DFT results

## (110) rutile TiO2 surface (P42/mnm, tetragonal), 9.7 Å thin film
rVV10 results
EA: 6.08 eV
measured: TiO2 (rutile, P42/mnm): electron affinity = 3.9 eV (approximate)

## HfZrS4 (C2/m), sheet, 1 layer
PBE+D3(BJ) results
EA: 5.24 eV